## SnH3Cl [#36], at 4 GPa
PET-OMAD-S+D3(BJ) (machine-learned potential) results
lowest optical-branch frequency at the BZ center (negative for an imaginary mode): 20.91 cm^-1

## LiY2AuO2Te2 [#115], +1.6% uniaxial strain along [100]
r2SCAN results
lowest optical-branch frequency at the BZ center (negative for an imaginary mode): 27.61 cm^-1

## full-Heusler HfPd2Sn, +0.8% biaxial strain in the (001) plane
PBEsol results
lowest optical-branch frequency at the BZ center (negative for an imaginary mode): 90.84 cm^-1

## lutetium sulfide (Lu4S) [#166]
PBEsol results
lowest optical-branch frequency at the BZ center (negative for an imaginary mode): 43.51 cm^-1

## intermetallic Hf2Mn3Ga [#166], +1% biaxial strain in the (0001) plane, other dimensions held
PET-OMat-S (machine-learned potential) results
lowest optical-branch frequency at the BZ center (negative for an imaginary mode): 114.6 cm^-1

## ordered Al0.25Ga0.75P [#156], +3.6% shear strain between [0001] and [1-100]
PBEsol results
lowest optical-branch frequency at the BZ center (negative for an imaginary mode): 61.64 cm^-1

## sodium thallium iron sulfide (NaTlFe2S4) [#5]
PET-OMat-S (machine-learned potential) results
lowest optical-branch frequency at the BZ center (negative for an imaginary mode): 19.39 cm^-1

## intermetallic MnCo3 [#221]
MACE-MPA-0 (machine-learned potential) results
lowest optical-branch frequency at the BZ center (negative for an imaginary mode): 150.7 cm^-1

## TaMo8 [I4/mmm], +0.75% shear strain between [001] and [100]
MACE-MPA-0 (machine-learned potential) results
lowest optical-branch frequency at the BZ center (negative for an imaginary mode): 125.8 cm^-1

## AuAsO2 [#11]
PBEsol results
lowest optical-branch frequency at the BZ center (negative for an imaginary mode): 46.46 cm^-1
average ε∞: 8.205
long-wavelength refractive index n∞ averaged over polarisation directions: 2.865

## Al2SnSi3O11 [#1]
r2SCAN+D3(BJ) results
lowest optical-branch frequency at the BZ center (negative for an imaginary mode): 66.34 cm^-1

## N [#20], at 1 GPa
vdW-DF3-opt1 results
lowest optical-branch frequency at the BZ center (negative for an imaginary mode): 51.72 cm^-1